DFT results

According to PBEsol, the band of the Si-O stretch of O bonded to Si and Zn (mixed with the Zn-O stretch of O bonded to Si and Zn; one mode per cell) at the reacting site before the step Zn-O-H* + Hf(NMe2)4 → Zn-O-Hf(NMe2)3* + HNMe2 (earlier: ZnMe2 binds at O-H and loses Me as CH4, then H2O replaces the grafted group's Me with OH, releasing CH4) on SiO₂(101) (α-cristobalite, 4.9 single silanols/nm²) (1.6 nm² cell) (remark: not checked against measurements) has a per-cell infrared absorption intensity for light polarized normal to the surface of 130 km/mol.